[ωB97M-V/SMD//B3LYP-D4] aqueous Ge(OGeH₃)₂(OH)-OGeH₃ + HCl reaction (Ge–O cleavage, GeO₂ cluster model), 3 additional explicit water molecules, 1 M preassociated etchant, associative pathway (remark: this method missed its lab check; the change with temperature is unreliable): ΔG‡ at 80 °C (maximum rise in G from the reactants or any prior minimum) = 33.2 kJ/mol, lg(k/s⁻¹) per bond from Eyring theory at 80 °C and c(preassociated etchant) = 1 mol/L = 8.0
[ωB97M-V/SMD//B3LYP-D4] aqueous cleavage of the Si-N bond of Si(SiH3)3-NHSiH3 (a cluster model of silicon-rich nitride) by HF with H3O⁺, 3 additional explicit water molecules, 1 M preassociated etchant, associative pathway (remark: this method missed its lab check; the change with temperature is unreliable; ωB97M-V's Si-N barriers are far below those from measured etch rates): ΔG‡ at 80 °C (maximum rise in G from the reactants or any prior minimum) = 22.4 kJ/mol, lg(k/s⁻¹) per bond from Eyring theory at 80 °C and c(preassociated etchant) = 1 mol/L = 9.5
[ωB97M-V/SMD//B3LYP-D4] the aqueous cleavage of the Zr-O bond of Zr(OH)3-OZr(OH)3 (a cluster model of ZrO2) by water, 2 further explicit waters, in pure water, hydrolysis (remark: this method missed its lab check; the change with temperature is unreliable; rough, as its top isn't a saddle; the metal has fewer neighbors than in many solids, so may react far more easily than its film; the metal may hold too few waters; ωB97M-V's barriers on metals are below measured ones; forms with a further bridge, which can be much lower, were left out): ΔG‡ at 80 °C (maximum rise in G from the reactants or any prior minimum) = 51.5 kJ/mol, log10 of the reaction rate per bond in 1/s from the Eyring equation for pure water at 80 °C = 5.2, ΔG‡ at 160 °C (maximum rise in G from the reactants or any prior minimum) = 52.8 kJ/mol, log10 of the reaction rate per bond in 1/s from the Eyring equation for pure water at 160 °C = 6.6
[ωB97M-V/SMD//B3LYP-D4] F⁻-mediated oxidation of the Si-H linkage of cluster Si(GeH₃)₃-H (SiGe model) by H₂O₂ in H2O, +3 explicit H2O, [preassociated etchant] = 1 M, stepwise oxidation (remark: this method missed its lab check; the change with temperature is unreliable): ΔG‡ at 80 °C (maximum rise in G from the reactants or any prior minimum) = 142.0 kJ/mol, lg(k/s⁻¹) per bond from Eyring theory at 80 °C and c(preassociated etchant) = 1 mol/L = -8.1
[ωB97M-V/SMD//B3LYP-D4] wet-chemical oxidation of the Ge-H bond in a GeH(SiH₃)₂-H cluster representing SiGe by aqueous ClO⁻, extra explicit H2O: 3, etchant: 1 mol/L, mechanism: one-step oxidation (remark: this method missed its lab check; the change with temperature is unreliable; B3LYP-D4 and ωB97M-V disagree, so the saddle may be misplaced; only the oxidant's O transfer was searched, and its Cl transfer may be much faster; ωB97M-V's barriers for Ge and SiGe are far above those from measured etch rates): ΔG‡ at 80 °C (maximum rise in G from the reactants or any prior minimum) = 139.9 kJ/mol, decadic logarithm of the Eyring–Polanyi rate per bond in s⁻¹ at 80 °C with etchant at 1 mol dm⁻³ = -7.8
[ωB97M-V/SMD//B3LYP-D4] the aqueous cleavage of the Ga-O bond of GaCl2(H2O)-OGa(OH)2(H2O) (a cluster model of Ga2O3) by HF, 3 further explicit waters, etchant at 1 mol/L, a path on which the metal first binds the new group (remark: this method missed its lab check; the change with temperature is unreliable; the metal has fewer neighbors than in many solids, so may react far more easily than its film; the metal may hold too few waters; ωB97M-V's barriers on metals are below measured ones; forms with a further bridge, which can be much lower, were left out): ΔG‡ at 80 °C (maximum rise in G from the reactants or any prior minimum) = 22.5 kJ/mol, decadic logarithm of the Eyring–Polanyi rate per bond in s⁻¹ at 80 °C with etchant at 1 mol dm⁻³ = 9.5
[ωB97M-V/SMD//B3LYP-D4] Si-O bond breaking by H₃PO₄(aq) plus H₃O⁺(aq) in SiO₂ modeled as a Si(OSiH₃)(OH)₂-OH cluster, 3 additional explicit water molecules, 1 M preassociated etchant, associative pathway (remark: this method missed its lab check; the change with temperature is unreliable): ΔG‡ at 80 °C (maximum rise in G from the reactants or any prior minimum) = 79.2 kJ/mol, lg(k/s⁻¹) per bond from Eyring theory at 80 °C and c(preassociated etchant) = 1 mol/L = 1.1, ΔG‡ at 160 °C (maximum rise in G from the reactants or any prior minimum) = 96.1 kJ/mol, lg(k/s⁻¹) per bond from Eyring theory at 160 °C and c(preassociated etchant) = 1 mol/L = 1.4
[ωB97M-V/SMD//B3LYP-D4] aqueous oxidation of the Si-Si bond of SiH(OH)-SiH2 in the ring SiH(OH)(SiH2)3 (a cluster model of amorphous silicon) by HO2⁻, multistep oxidation in 1 M etchant with 3 extra explicit solvent waters (remark: this method missed its lab check; the change with temperature is unreliable): Gibbs free energy barrier at 80 °C (largest rise from the reactants or any preceding minimum, including off-path minima) = 42.2 kJ/mol, decadic logarithm of the Eyring–Polanyi rate per bond in s⁻¹ at 80 °C with etchant at 1 mol dm⁻³ = 6.6
[ωB97M-V/SMD//B3LYP-D4] SiH(OH)-Si bond along an edge of a ten-atom silicon cage with H caps, as on Si(100), under aqueous peracetic acid/HF oxidation, +3 explicit H2O, [preassociated etchant] = 1 M, stepwise oxidation (remark: this method missed its lab check; the change with temperature is unreliable): ΔG‡ at 80 °C (maximum rise in G from the reactants or any prior minimum) = 83.5 kJ/mol, lg(k/s⁻¹) per bond from Eyring theory at 80 °C and c(preassociated etchant) = 1 mol/L = 0.5
[ωB97M-V/SMD//B3LYP-D4] aqueous-phase rupture of the Ge–Si linkage in GeH₂(OH)-SiH₃, a cluster mimicking SiGe, by HF₂⁻ in the presence of NH₄⁺, direct mechanism with no adduct intermediate, 3 additional explicit waters, preformed etchant complex at 1 mol/L (remark: this method missed its lab check; the change with temperature is unreliable; ωB97M-V's barriers for Ge and SiGe are far above those from measured etch rates): ΔG‡ at 80 °C (maximum rise in G from the reactants or any prior minimum) = 160.1 kJ/mol, lg(k/s⁻¹) per bond from Eyring theory at 80 °C and c(preassociated etchant) = 1 mol/L = -10.8
[ωB97M-V/SMD//B3LYP-D4] scission of the Si-N bond of Si(OH)₃-NHSiH₃ (a Si3N4 model cluster) by HF₂⁻ in aqueous solution, no additional explicit H2O molecules, 1 mol/L etchant, associative route (remark: this method missed its lab check; the change with temperature is unreliable; with so few waters the barrier may be far off; ωB97M-V's Si-N barriers are far below those from measured etch rates): ΔG‡ at 80 °C (maximum rise in G from the reactants or any prior minimum) = 44.7 kJ/mol, decadic logarithm of the Eyring–Polanyi rate per bond in s⁻¹ at 80 °C with etchant at 1 mol dm⁻³ = 6.2
[ωB97M-V/SMD//B3LYP-D4] Sn–O bond scission in aqueous Sn(OH)₃-OSn(OH)₃, a molecular model of SnO₂, by H2O with the aid of NH₃, hydrolytic pathway, 1 M etchant, 3 added explicit waters (remark: this method missed its lab check; the change with temperature is unreliable; the metal has fewer neighbors than in many solids, so may react far more easily than its film; the metal may hold too few waters; ωB97M-V's barriers on metals are below measured ones; forms with a further bridge, which can be much lower, were left out): ΔG‡ at 80 °C (maximum rise in G from the reactants or any prior minimum) = 47.5 kJ/mol, decadic logarithm of the Eyring–Polanyi rate per bond in s⁻¹ at 80 °C with etchant at 1 mol dm⁻³ = 5.8